Relaxed structures from a DFT study of Ni substituting for Al at the (211) twin boundary in θ-CuAl2

They can include metastable forms and reference structures, such as a clean host or a free molecule. Learned potentials proposed many of the starting structures, and made any amorphous part.

A periodic cell (95 Al, 48 Cu and 1 Ni atoms), relaxed in r2SCAN with the first 24 atoms held:
144
Lattice="6.8402 -4.8015 0 1.689 9.603 0 0 0 28.1067" pbc="T T T"
Cu 1.464 2.077 0.713
Cu 2.308 6.878 0.713
Al 4.456 -0.753 1.02
Al 5.3 4.048 1.02
Al 5.98 -3.622 1.318
Al 6.825 1.18 1.318
Al 1.536 -0.371 1.495
Al 2.381 4.43 1.495
Al 3.8 1.877 1.702
Al 4.644 6.678 1.702
Cu 6.787 -1.255 1.821
Cu 7.631 3.546 1.821
Cu 1.587 2.341 26.371
Cu 2.431 7.142 26.371
Al 5.429 0.671 26.752
Al 6.273 5.473 26.752
Al 0.71 0.084 27.033
Al 1.554 4.885 27.033
Al 2.979 -1.721 27.088
Al 3.823 3.08 27.088
Al 6.177 -1.979 27.387
Al 7.022 2.823 27.387
Cu 3.087 0.707 27.653
Cu 3.932 5.509 27.653
Cu 5.327 0.284 3.062
Cu 6.172 5.087 3.061
Al 1.457 2.043 3.268
Al 2.302 6.847 3.268
Al 5.317 -2.201 3.715
Al 3.003 -0.59 3.679
Al 6.161 2.601 3.714
Al 3.848 4.212 3.681
Al 7.641 -0.105 4.014
Al 8.483 4.698 4.018
Cu 3.809 1.739 4.246
Cu 4.655 6.542 4.247
Cu 2.299 3.188 5.416
Cu 3.146 7.995 5.413
Al 5.301 0.192 5.619
Al 6.15 5 5.622
Al 6.8 -2.464 5.939
Al 7.649 2.34 5.939
Al 2.322 0.722 6.077
Al 3.164 5.526 6.07
Al 3.814 -1.929 6.37
Al 4.659 2.877 6.362
Cu 7.65 -0.139 6.572
Cu 8.497 4.664 6.58
Cu 6.152 1.328 7.736
Cu 5.315 -3.479 7.753
Al 2.299 3.105 7.972
Al 3.155 7.913 7.974
Al 3.811 0.458 8.316
Al 4.649 5.264 8.302
Al 6.143 -1.15 8.368
Al 6.99 3.648 8.377
Al 0.828 0.96 8.733
Al 1.667 5.787 8.701
Cu 3.806 -2.02 8.921
Cu 4.647 2.796 8.913
Cu 2.326 -0.579 10.136
Cu 3.156 4.241 10.109
Al 5.327 -3.559 10.291
Al 6.14 1.27 10.273
Al 0.837 3.339 10.553
Al 1.655 8.162 10.586
Al 3.2 1.762 10.771
Al 4.027 6.56 10.775
Al 4.681 -0.876 11.01
Al 5.478 3.954 11.055
Cu 0.858 0.858 11.317
Cu 1.64 5.693 11.254
Cu 6.194 -2.411 12.341
Cu 6.904 2.386 12.361
Al 3.123 4.133 12.69
Al 2.378 -0.693 12.775
Al 7.095 -0.162 13.001
Al 7.84 4.661 12.991
Al 5.616 6.462 13.011
Al 4.602 1.661 13.139
Al 2.369 6.777 13.323
Cu 4.723 -0.788 13.514
Al 1.677 1.873 13.457
Cu 5.43 4.054 13.629
Cu 6.264 -2.11 14.78
Cu 7.093 2.777 14.786
Ni 3.292 0.637 14.962
Al 4.119 5.575 15.095
Al 2.726 8.489 15.271
Al 6.039 0.393 15.441
Al 1.666 3.653 15.411
Al 7.036 5.198 15.555
Al 3.892 -1.737 15.707
Al 4.545 2.783 15.714
Cu 0.959 1.268 15.905
Cu 1.751 6.099 15.852
Cu 2.364 -0.261 17.143
Cu 3.194 4.54 17.102
Al 6.234 -2.045 17.306
Al 7.012 2.768 17.282
Al 4.659 0.595 17.689
Al 5.525 5.403 17.717
Al 3.218 7.027 17.737
Al 2.375 2.208 17.765
Al 0.871 4.929 18.036
Al 0.048 0.083 18.057
Cu 3.888 -1.738 18.286
Cu 4.705 3.07 18.276
Cu 6.221 1.611 19.44
Cu 5.4 -3.189 19.452
Al 2.393 -0.195 19.668
Al 3.217 4.611 19.651
Al 0.89 2.462 19.986
Al 1.729 7.264 19.967
Al 5.372 -0.719 20.099
Al 6.213 4.076 20.094
Al 3.877 1.93 20.403
Al 4.732 6.718 20.399
Cu 0.041 0.129 20.613
Cu 0.882 4.941 20.603
Cu 2.387 3.47 21.783
Cu 3.237 8.261 21.777
Al 5.398 -3.124 22.012
Al 6.24 1.69 22.006
Al 4.74 4.319 22.344
Al 3.892 -0.48 22.352
Al 1.563 1.135 22.398
Al 2.401 5.942 22.396
Al 6.885 -0.984 22.746
Al 7.734 3.814 22.752
Cu 3.899 1.991 22.955
Cu 4.746 6.787 22.952
Cu 5.396 0.548 24.162
Cu 6.239 5.347 24.164
Al 2.405 3.511 24.32
Al 3.249 8.312 24.317
Al 6.894 -3.388 24.602
Al 7.736 1.417 24.602
Al 4.518 -1.783 24.811
Al 5.363 3.019 24.808
Al 3.068 0.808 25.084
Al 3.912 5.611 25.084
Cu 6.901 -0.906 25.307
Cu 7.747 3.897 25.309

A periodic cell (95 Al, 48 Cu and 1 Ni atoms), relaxed in r2SCAN with the first 24 atoms held:
144
Lattice="6.8402 -4.8015 0 1.689 9.603 0 0 0 28.1067" pbc="T T T"
Cu 1.464 2.077 0.713
Cu 2.308 6.878 0.713
Al 4.456 -0.753 1.02
Al 5.3 4.048 1.02
Al 5.98 -3.622 1.318
Al 6.825 1.18 1.318
Al 1.536 -0.371 1.495
Al 2.381 4.43 1.495
Al 3.8 1.877 1.702
Al 4.644 6.678 1.702
Cu 6.787 -1.255 1.821
Cu 7.631 3.546 1.821
Cu 1.587 2.341 26.371
Cu 2.431 7.142 26.371
Al 5.429 0.671 26.752
Al 6.273 5.473 26.752
Al 0.71 0.084 27.033
Al 1.554 4.885 27.033
Al 2.979 -1.721 27.088
Al 3.823 3.08 27.088
Al 6.177 -1.979 27.387
Al 7.022 2.823 27.387
Cu 3.087 0.707 27.653
Cu 3.932 5.509 27.653
Cu 5.321 0.293 3.06
Cu 6.168 5.095 3.059
Al 1.454 2.054 3.268
Al 2.298 6.856 3.268
Al 5.308 -2.191 3.713
Al 2.997 -0.572 3.682
Al 6.15 2.611 3.709
Al 3.842 4.23 3.682
Al 7.627 -0.088 4.015
Al 8.475 4.713 4.016
Cu 3.801 1.759 4.245
Cu 4.643 6.558 4.241
Cu 2.286 3.22 5.41
Cu 3.131 8.015 5.414
Al 5.292 0.229 5.624
Al 6.138 5.021 5.617
Al 6.79 -2.431 5.938
Al 7.627 2.374 5.939
Al 2.298 0.753 6.061
Al 3.152 5.552 6.073
Al 3.799 -1.901 6.349
Al 4.64 2.904 6.363
Cu 7.633 -0.098 6.572
Cu 8.477 4.688 6.579
Cu 5.29 -3.441 7.736
Cu 6.144 1.377 7.758
Al 2.283 3.157 7.967
Al 3.129 7.945 7.972
Al 3.791 0.519 8.287
Al 4.64 5.305 8.305
Al 6.123 -1.11 8.358
Al 6.997 3.694 8.431
Al 0.798 1.02 8.7
Al 1.644 5.829 8.717
Cu 3.788 -1.957 8.89
Cu 4.623 2.843 8.912
Cu 2.303 -0.499 10.084
Cu 3.123 4.288 10.111
Al 5.282 -3.484 10.271
Al 6.133 1.34 10.299
Al 0.791 3.423 10.563
Al 3.966 6.627 10.701
Al 1.643 8.307 10.732
Al 3.158 1.816 10.764
Al 4.64 -0.792 11.016
Al 5.443 4.013 11.039
Cu 0.781 0.965 11.238
Cu 1.619 5.738 11.274
Cu 6.086 -2.348 12.323
Cu 6.95 2.527 12.352
Al 2.3 -0.65 12.618
Al 3.087 4.131 12.697
Al 6.979 -0.055 12.993
Al 4.711 1.738 13.037
Al 5.524 6.533 12.982
Al 1.47 1.924 13.341
Al 2.367 6.848 13.322
Ni 1.708 9.295 13.438
Cu 4.59 -0.7 13.59
Cu 5.467 4.109 13.565
Cu 6.24 -2.048 14.746
Cu 7.062 2.685 14.76
Al 4.071 5.561 15.045
Al 3.294 0.774 15.119
Al 6.991 5.193 15.307
Al 1.746 3.582 15.351
Al 2.501 8.344 15.519
Al 6.16 0.365 15.559
Al 3.89 -1.879 15.749
Cu 0.908 1.204 15.799
Al 4.775 2.95 15.755
Cu 1.737 5.995 15.89
Cu 2.38 -0.304 17.12
Cu 3.231 4.484 17.103
Al 6.238 -2.1 17.283
Al 7.092 2.726 17.315
Al 5.61 5.357 17.626
Al 4.689 0.564 17.741
Al 2.383 2.172 17.741
Al 3.266 6.94 17.78
Al 0.06 0.068 18.041
Al 0.907 4.838 18.063
Cu 3.905 -1.778 18.292
Cu 4.749 3.045 18.295
Cu 5.418 -3.233 19.439
Cu 6.258 1.577 19.448
Al 2.411 -0.234 19.665
Al 3.251 4.57 19.665
Al 0.911 2.425 19.979
Al 1.76 7.224 19.979
Al 5.396 -0.765 20.108
Al 6.24 4.053 20.095
Al 3.899 1.891 20.405
Al 4.754 6.685 20.408
Cu 0.064 0.096 20.609
Cu 0.903 4.9 20.613
Cu 2.405 3.433 21.786
Cu 3.254 8.236 21.784
Al 5.416 -3.151 22.006
Al 6.255 1.654 22.008
Al 3.912 -0.506 22.349
Al 4.756 4.295 22.348
Al 1.573 1.107 22.402
Al 2.42 5.908 22.402
Al 6.897 -1.013 22.75
Al 7.744 3.788 22.75
Cu 3.914 1.965 22.955
Cu 4.76 6.765 22.956
Cu 5.402 0.529 24.164
Cu 6.25 5.33 24.164
Al 2.416 3.496 24.32
Al 3.262 8.298 24.318
Al 6.901 -3.399 24.604
Al 7.743 1.405 24.601
Al 4.526 -1.799 24.812
Al 5.369 3.003 24.814
Al 3.072 0.8 25.089
Al 3.918 5.601 25.087
Cu 6.907 -0.914 25.306
Cu 7.752 3.886 25.307

A periodic cell (95 Al, 48 Cu and 1 Ni atoms), relaxed in r2SCAN with the first 24 atoms held:
144
Lattice="6.8402 -4.8015 0 1.689 9.603 0 0 0 28.1067" pbc="T T T"
Cu 1.464 2.077 0.713
Cu 2.308 6.878 0.713
Al 4.456 -0.753 1.02
Al 5.3 4.048 1.02
Al 5.98 -3.622 1.318
Al 6.825 1.18 1.318
Al 1.536 -0.371 1.495
Al 2.381 4.43 1.495
Al 3.8 1.877 1.702
Al 4.644 6.678 1.702
Cu 6.787 -1.255 1.821
Cu 7.631 3.546 1.821
Cu 1.587 2.341 26.371
Cu 2.431 7.142 26.371
Al 5.429 0.671 26.752
Al 6.273 5.473 26.752
Al 0.71 0.084 27.033
Al 1.554 4.885 27.033
Al 2.979 -1.721 27.088
Al 3.823 3.08 27.088
Al 6.177 -1.979 27.387
Al 7.022 2.823 27.387
Cu 3.087 0.707 27.653
Cu 3.932 5.509 27.653
Cu 5.326 0.294 3.062
Cu 6.171 5.095 3.06
Al 1.459 2.055 3.268
Al 2.303 6.858 3.27
Al 5.315 -2.19 3.714
Al 3.003 -0.57 3.68
Al 6.161 2.611 3.714
Al 3.849 4.232 3.679
Al 7.638 -0.089 4.012
Al 8.48 4.713 4.016
Cu 3.808 1.759 4.247
Cu 4.653 6.563 4.244
Cu 2.299 3.218 5.411
Cu 3.144 8.021 5.417
Al 5.307 0.225 5.62
Al 6.149 5.031 5.621
Al 6.802 -2.429 5.939
Al 7.649 2.374 5.938
Al 2.317 0.754 6.074
Al 3.163 5.553 6.067
Al 3.812 -1.897 6.358
Al 4.659 2.909 6.357
Cu 7.653 -0.105 6.576
Cu 8.494 4.702 6.578
Cu 6.159 1.368 7.737
Cu 5.311 -3.433 7.753
Al 2.313 3.158 7.972
Al 3.146 7.954 7.974
Al 3.812 0.516 8.308
Al 4.652 5.313 8.297
Al 6.145 -1.104 8.378
Al 6.994 3.69 8.374
Al 0.819 1.032 8.711
Al 1.667 5.817 8.719
Cu 3.801 -1.956 8.902
Cu 4.655 2.843 8.901
Cu 2.312 -0.505 10.107
Cu 3.174 4.288 10.115
Al 5.293 -3.459 10.305
Al 6.166 1.322 10.273
Al 0.824 3.449 10.605
Al 1.686 8.226 10.574
Al 3.197 1.813 10.762
Al 4.048 6.619 10.76
Al 4.639 -0.77 11.024
Al 5.516 4 11.022
Cu 0.805 0.975 11.256
Cu 1.661 5.711 11.291
Cu 6.116 -2.244 12.341
Cu 7.016 2.479 12.32
Al 2.311 -0.574 12.68
Al 3.202 4.126 12.666
Al 4.788 1.717 12.987
Al 7.924 4.761 13.033
Al 5.563 6.545 13.061
Al 2.484 6.864 13.265
Al 7.35 -0.11 13.358
Al 1.463 1.999 13.368
Cu 4.63 -0.66 13.62
Cu 5.542 4.091 13.589
Cu 6.194 -2.089 14.789
Cu 7.038 2.583 14.762
Ni 2.549 3.307 14.972
Al 3.215 0.811 15.082
Al 4.043 5.477 15.052
Al 2.47 8.313 15.433
Al 6.949 5.109 15.542
Al 6.027 0.316 15.634
Al 3.837 -1.895 15.749
Cu 1.664 5.781 15.734
Cu 0.836 1.179 15.802
Al 4.789 2.915 15.822
Cu 2.319 -0.335 17.085
Cu 3.204 4.511 17.131
Al 6.186 -2.115 17.301
Al 7.104 2.647 17.312
Al 2.326 2.247 17.523
Al 5.511 5.356 17.733
Al 3.19 6.933 17.741
Al 4.578 0.58 17.818
Al 0.026 0.039 18.041
Al 0.884 4.819 18.052
Cu 3.854 -1.781 18.297
Cu 4.726 3.034 18.326
Cu 5.385 -3.237 19.448
Cu 6.242 1.562 19.462
Al 2.375 -0.231 19.648
Al 3.225 4.566 19.662
Al 0.931 2.412 19.891
Al 1.736 7.207 19.985
Al 5.384 -0.782 20.109
Al 6.224 4.032 20.121
Al 3.883 1.869 20.412
Al 4.719 6.684 20.412
Cu 0.049 0.099 20.597
Cu 0.88 4.876 20.617
Cu 2.388 3.416 21.77
Cu 3.23 8.232 21.781
Al 5.392 -3.158 22.005
Al 6.244 1.639 22.015
Al 3.896 -0.511 22.347
Al 1.551 1.105 22.398
Al 4.734 4.293 22.357
Al 2.405 5.897 22.399
Al 7.725 3.783 22.747
Al 6.885 -1.025 22.757
Cu 3.9 1.957 22.955
Cu 4.743 6.765 22.958
Cu 5.392 0.524 24.169
Cu 6.238 5.328 24.165
Al 2.407 3.495 24.313
Al 3.249 8.297 24.315
Al 6.889 -3.397 24.607
Al 7.738 1.401 24.601
Al 4.518 -1.802 24.809
Al 5.362 3 24.809
Al 3.065 0.798 25.088
Al 3.908 5.596 25.087
Cu 6.903 -0.916 25.309
Cu 7.746 3.885 25.306

A periodic cell (96 Al and 48 Cu atoms), relaxed in r2SCAN with the first 24 atoms held:
144
Lattice="6.8402 -4.8015 0 1.689 9.603 0 0 0 28.1067" pbc="T T T"
Cu 1.464 2.077 0.713
Cu 2.308 6.878 0.713
Al 4.456 -0.753 1.02
Al 5.3 4.048 1.02
Al 5.98 -3.622 1.318
Al 6.825 1.18 1.318
Al 1.536 -0.371 1.495
Al 2.381 4.43 1.495
Al 3.8 1.877 1.702
Al 4.644 6.678 1.702
Cu 6.787 -1.255 1.821
Cu 7.631 3.546 1.821
Cu 1.587 2.341 26.371
Cu 2.431 7.142 26.371
Al 5.429 0.671 26.752
Al 6.273 5.473 26.752
Al 0.71 0.084 27.033
Al 1.554 4.885 27.033
Al 2.979 -1.721 27.088
Al 3.823 3.08 27.088
Al 6.177 -1.979 27.387
Al 7.022 2.823 27.387
Cu 3.087 0.707 27.653
Cu 3.932 5.509 27.653
Cu 5.324 0.29 3.059
Cu 6.168 5.091 3.059
Al 1.453 2.049 3.266
Al 2.298 6.85 3.266
Al 5.31 -2.195 3.711
Al 3.001 -0.58 3.678
Al 6.155 2.607 3.711
Al 3.845 4.222 3.678
Al 7.633 -0.095 4.011
Al 8.477 4.706 4.011
Cu 3.803 1.751 4.242
Cu 4.647 6.552 4.242
Cu 2.29 3.205 5.407
Cu 3.135 8.007 5.407
Al 5.295 0.214 5.615
Al 6.14 5.016 5.615
Al 6.793 -2.444 5.935
Al 7.638 2.358 5.935
Al 2.307 0.738 6.062
Al 3.152 5.54 6.062
Al 3.803 -1.905 6.355
Al 4.647 2.897 6.355
Cu 7.639 -0.118 6.567
Cu 8.484 4.683 6.567
Cu 5.295 -3.45 7.736
Cu 6.14 1.352 7.736
Al 2.289 3.134 7.964
Al 3.133 7.936 7.964
Al 3.792 0.494 8.296
Al 4.636 5.295 8.296
Al 6.125 -1.124 8.356
Al 6.969 3.678 8.356
Al 0.804 1.002 8.699
Al 1.649 5.803 8.699
Cu 3.787 -1.976 8.904
Cu 4.631 2.826 8.904
Cu 2.298 -0.534 10.111
Cu 3.143 4.267 10.111
Al 5.285 -3.498 10.271
Al 6.13 1.304 10.271
Al 0.805 3.395 10.55
Al 1.65 8.197 10.55
Al 3.173 1.793 10.757
Al 4.018 6.595 10.757
Al 4.63 -0.803 11.03
Al 5.475 3.998 11.03
Cu 0.794 0.913 11.255
Cu 1.639 5.715 11.255
Cu 6.115 -2.337 12.317
Cu 6.959 2.465 12.317
Al 2.272 -0.665 12.695
Al 3.117 4.137 12.695
Al 6.993 -0.078 12.98
Al 4.722 1.726 13.029
Al 7.838 4.723 12.98
Al 5.567 6.527 13.029
Al 1.527 1.984 13.329
Al 2.371 6.785 13.329
Cu 4.613 -0.703 13.595
Cu 5.458 4.098 13.595
Cu 6.236 -2.072 14.765
Cu 7.08 2.73 14.766
Al 3.244 0.757 15.07
Al 4.088 5.559 15.07
Al 1.72 3.628 15.37
Al 2.564 8.43 15.37
Al 6.162 0.378 15.545
Al 7.006 5.18 15.545
Al 3.898 -1.874 15.754
Al 4.742 2.928 15.754
Cu 0.913 1.262 15.873
Cu 1.757 6.064 15.874
Cu 2.375 -0.283 17.111
Cu 3.219 4.519 17.111
Al 6.244 -2.039 17.317
Al 7.089 2.762 17.317
Al 4.699 0.586 17.731
Al 5.543 5.388 17.731
Al 2.386 2.202 17.761
Al 3.231 7.003 17.761
Al 0.064 0.1 18.064
Al 0.908 4.901 18.064
Cu 3.895 -1.744 18.294
Cu 4.739 3.057 18.294
Cu 5.408 -3.198 19.461
Cu 6.253 1.604 19.461
Al 2.4 -0.207 19.666
Al 3.245 4.595 19.666
Al 0.906 2.451 19.989
Al 1.751 7.253 19.989
Al 5.392 -0.732 20.113
Al 6.236 4.07 20.113
Al 3.896 1.911 20.409
Al 4.741 6.712 20.409
Cu 0.059 0.124 20.62
Cu 0.903 4.926 20.62
Cu 2.405 3.454 21.789
Cu 3.249 8.256 21.789
Al 5.411 -3.127 22.018
Al 6.256 1.675 22.018
Al 3.908 -0.491 22.355
Al 1.573 1.127 22.407
Al 4.752 4.311 22.355
Al 2.417 5.929 22.407
Al 6.899 -0.995 22.756
Al 7.744 3.807 22.757
Cu 3.912 1.979 22.959
Cu 4.756 6.78 22.959
Cu 5.401 0.54 24.168
Cu 6.246 5.341 24.168
Al 2.413 3.505 24.323
Al 3.258 8.306 24.323
Al 6.897 -3.391 24.605
Al 7.742 1.41 24.605
Al 4.525 -1.789 24.814
Al 5.369 3.013 24.814
Al 3.071 0.806 25.088
Al 3.916 5.607 25.088
Cu 6.906 -0.909 25.311
Cu 7.751 3.893 25.311

A periodic cell (95 Al, 48 Cu and 1 Ni atoms), relaxed in r2SCAN with the first 24 atoms held:
144
Lattice="6.8402 -4.8015 0 1.689 9.603 0 0 0 28.1067" pbc="T T T"
Cu 1.464 2.077 0.713
Cu 2.308 6.878 0.713
Al 4.456 -0.753 1.02
Al 5.3 4.048 1.02
Al 5.98 -3.622 1.318
Al 6.825 1.18 1.318
Al 1.536 -0.371 1.495
Al 2.381 4.43 1.495
Al 3.8 1.877 1.702
Al 4.644 6.678 1.702
Cu 6.787 -1.255 1.821
Cu 7.631 3.546 1.821
Cu 1.587 2.341 26.371
Cu 2.431 7.142 26.371
Al 5.429 0.671 26.752
Al 6.273 5.473 26.752
Al 0.71 0.084 27.033
Al 1.554 4.885 27.033
Al 2.979 -1.721 27.088
Al 3.823 3.08 27.088
Al 6.177 -1.979 27.387
Al 7.022 2.823 27.387
Cu 3.087 0.707 27.653
Cu 3.932 5.509 27.653
Cu 5.327 0.295 3.062
Cu 6.169 5.097 3.061
Al 1.459 2.057 3.271
Al 2.304 6.86 3.272
Al 5.315 -2.189 3.717
Al 3.003 -0.567 3.683
Al 6.161 2.613 3.716
Al 3.847 4.234 3.684
Al 7.64 -0.087 4.015
Al 8.478 4.714 4.019
Cu 3.809 1.761 4.25
Cu 4.653 6.566 4.25
Cu 2.299 3.22 5.418
Cu 3.143 8.025 5.419
Al 5.308 0.232 5.627
Al 6.151 5.035 5.627
Al 6.799 -2.423 5.942
Al 7.646 2.38 5.942
Al 2.321 0.756 6.081
Al 3.163 5.557 6.075
Al 3.812 -1.889 6.368
Al 4.658 2.915 6.362
Cu 7.654 -0.097 6.578
Cu 8.495 4.704 6.585
Cu 6.159 1.378 7.747
Cu 5.311 -3.426 7.757
Al 2.307 3.161 7.981
Al 3.15 7.958 7.984
Al 3.814 0.517 8.316
Al 4.648 5.324 8.312
Al 6.143 -1.099 8.371
Al 6.989 3.701 8.381
Al 0.826 1.027 8.719
Al 1.667 5.822 8.727
Cu 3.803 -1.953 8.92
Cu 4.649 2.854 8.912
Cu 2.321 -0.51 10.135
Cu 3.171 4.298 10.135
Al 5.317 -3.458 10.297
Al 6.157 1.331 10.28
Al 0.83 3.446 10.587
Al 1.679 8.224 10.582
Al 3.206 1.821 10.775
Al 4.048 6.617 10.792
Al 4.654 -0.768 11.048
Al 5.509 4.025 11.042
Cu 0.824 0.953 11.277
Cu 1.639 5.707 11.311
Cu 6.169 -2.251 12.318
Cu 6.993 2.494 12.317
Al 2.326 -0.633 12.719
Al 3.147 4.136 12.717
Al 4.762 1.716 13.05
Al 7.908 4.762 13.039
Al 5.634 6.526 13.071
Al 2.453 6.812 13.31
Al 7.093 0.045 13.386
Al 1.573 2 13.355
Cu 4.681 -0.71 13.622
Cu 5.51 4.078 13.611
Cu 6.194 -2.261 14.732
Cu 7.047 2.548 14.742
Al 3.297 0.707 15.086
Al 4.144 5.516 15.089
Al 2.547 8.339 15.407
Al 1.617 3.539 15.495
Al 6.992 5.044 15.573
Al 4.751 2.845 15.742
Al 3.934 -1.883 15.752
Ni 6.392 0.049 15.841
Cu 1.823 5.982 15.811
Cu 0.922 1.146 15.861
Cu 2.382 -0.355 17.114
Cu 3.245 4.44 17.105
Al 7.049 2.593 17.242
Al 6.233 -2.114 17.262
Al 4.79 0.507 17.615
Al 2.436 2.098 17.75
Al 5.539 5.332 17.741
Al 3.229 6.922 17.755
Al 0.036 -0.009 18.042
Al 0.904 4.832 18.012
Cu 3.888 -1.795 18.3
Cu 4.747 2.989 18.298
Cu 5.414 -3.242 19.43
Cu 6.247 1.553 19.461
Al 2.398 -0.253 19.656
Al 3.249 4.549 19.65
Al 0.908 2.408 19.952
Al 1.74 7.208 19.973
Al 5.366 -0.767 20.103
Al 6.227 4.021 20.114
Al 3.894 1.863 20.404
Al 4.731 6.675 20.403
Cu 0.048 0.082 20.598
Cu 0.895 4.877 20.586
Cu 2.395 3.421 21.769
Cu 3.234 8.226 21.781
Al 5.402 -3.153 21.997
Al 6.252 1.646 22.009
Al 3.895 -0.509 22.347
Al 4.742 4.29 22.35
Al 1.566 1.097 22.392
Al 2.401 5.898 22.393
Al 6.89 -1.02 22.744
Al 7.731 3.785 22.749
Cu 3.903 1.962 22.956
Cu 4.746 6.762 22.95
Cu 5.396 0.524 24.159
Cu 6.24 5.33 24.16
Al 2.406 3.494 24.31
Al 3.254 8.297 24.315
Al 6.894 -3.398 24.597
Al 7.737 1.403 24.602
Al 4.517 -1.8 24.812
Al 5.364 2.999 24.81
Al 3.067 0.795 25.087
Al 3.911 5.598 25.085
Cu 6.903 -0.917 25.306
Cu 7.747 3.887 25.305

A periodic cell (95 Al, 48 Cu and 1 Ni atoms), relaxed in r2SCAN with the first 24 atoms held:
144
Lattice="6.8402 -4.8015 0 1.689 9.603 0 0 0 28.1067" pbc="T T T"
Cu 1.464 2.077 0.713
Cu 2.308 6.878 0.713
Al 4.456 -0.753 1.02
Al 5.3 4.048 1.02
Al 5.98 -3.622 1.318
Al 6.825 1.18 1.318
Al 1.536 -0.371 1.495
Al 2.381 4.43 1.495
Al 3.8 1.877 1.702
Al 4.644 6.678 1.702
Cu 6.787 -1.255 1.821
Cu 7.631 3.546 1.821
Cu 1.587 2.341 26.371
Cu 2.431 7.142 26.371
Al 5.429 0.671 26.752
Al 6.273 5.473 26.752
Al 0.71 0.084 27.033
Al 1.554 4.885 27.033
Al 2.979 -1.721 27.088
Al 3.823 3.08 27.088
Al 6.177 -1.979 27.387
Al 7.022 2.823 27.387
Cu 3.087 0.707 27.653
Cu 3.932 5.509 27.653
Cu 5.321 0.277 3.065
Cu 6.167 5.079 3.06
Al 1.45 2.028 3.263
Al 2.293 6.832 3.264
Al 5.311 -2.213 3.715
Al 2.995 -0.608 3.677
Al 6.153 2.593 3.71
Al 3.84 4.193 3.682
Al 7.634 -0.12 4.016
Al 8.476 4.685 4.018
Cu 4.644 6.523 4.246
Cu 3.8 1.72 4.251
Cu 2.285 3.161 5.413
Cu 3.133 7.973 5.408
Al 5.282 0.16 5.62
Al 6.132 4.968 5.613
Al 6.786 -2.502 5.944
Al 7.632 2.305 5.936
Al 2.307 0.694 6.081
Al 3.143 5.499 6.062
Al 3.796 -1.965 6.369
Al 4.639 2.85 6.376
Cu 7.629 -0.176 6.565
Cu 8.473 4.625 6.574
Cu 6.125 1.29 7.725
Cu 5.282 -3.53 7.753
Al 2.279 3.071 7.969
Al 3.125 7.87 7.964
Al 6.105 -1.189 8.349
Al 3.787 0.434 8.349
Al 4.61 5.21 8.306
Al 6.96 3.598 8.373
Al 0.793 0.926 8.709
Al 1.647 5.745 8.694
Cu 3.765 -2.083 8.911
Cu 4.614 2.742 8.938
Cu 2.303 -0.597 10.096
Cu 3.128 4.198 10.119
Al 6.146 1.202 10.243
Al 5.273 -3.654 10.293
Al 0.848 3.264 10.505
Al 1.608 8.1 10.584
Al 3.991 6.522 10.791
Al 4.664 -0.955 10.959
Al 3.346 1.673 11.014
Al 5.435 3.834 11.093
Cu 0.816 0.81 11.272
Cu 1.593 5.677 11.252
Cu 6.156 -2.421 12.305
Cu 6.67 2.194 12.499
Al 2.278 -0.744 12.667
Al 3.118 4.203 12.706
Al 7.747 4.647 12.893
Al 7.145 -0.282 12.973
Al 5.606 6.624 13.055
Al 2.232 6.784 13.335
Al 1.588 1.979 13.352
Ni 4.163 2.103 13.368
Cu 4.65 -0.527 13.466
Cu 5.421 4.225 13.622
Cu 6.212 -1.948 14.738
Cu 7.144 2.975 14.781
Al 3.25 0.804 15.078
Al 4.067 5.73 15.084
Al 6.086 0.691 15.241
Al 2.657 8.537 15.295
Al 1.596 3.756 15.467
Al 7.03 5.337 15.518
Al 3.918 -1.754 15.737
Al 4.711 3.082 15.722
Cu 0.915 1.365 15.87
Cu 1.731 6.195 15.878
Cu 2.393 -0.186 17.121
Cu 3.209 4.632 17.099
Al 6.258 -1.941 17.313
Al 7.065 2.874 17.311
Al 4.779 0.667 17.615
Al 2.411 2.284 17.748
Al 5.548 5.479 17.713
Al 3.238 7.112 17.744
Al 0.073 0.187 18.045
Al 0.902 5.008 18.048
Cu 3.922 -1.651 18.284
Cu 4.731 3.141 18.27
Cu 6.253 1.68 19.437
Cu 5.421 -3.12 19.458
Al 2.413 -0.139 19.667
Al 3.24 4.668 19.654
Al 0.921 2.513 19.978
Al 1.757 7.316 19.981
Al 5.4 -0.649 20.094
Al 6.24 4.144 20.091
Al 3.907 1.987 20.394
Al 4.75 6.775 20.391
Cu 0.065 0.184 20.61
Cu 0.907 4.989 20.61
Cu 2.409 3.51 21.785
Cu 3.258 8.309 21.782
Al 5.414 -3.086 22.016
Al 6.256 1.726 22.007
Al 3.91 -0.448 22.349
Al 4.76 4.349 22.341
Al 1.58 1.18 22.397
Al 2.421 5.984 22.397
Al 6.905 -0.949 22.745
Al 7.752 3.848 22.748
Cu 4.762 6.817 22.949
Cu 3.917 2.02 22.953
Cu 5.407 0.57 24.162
Cu 6.25 5.369 24.163
Al 2.413 3.524 24.325
Al 3.257 8.324 24.324
Al 6.9 -3.376 24.6
Al 7.745 1.428 24.602
Al 4.527 -1.764 24.809
Al 5.373 3.039 24.812
Al 3.078 0.825 25.08
Al 3.921 5.629 25.08
Cu 6.905 -0.896 25.307
Cu 7.752 3.907 25.309
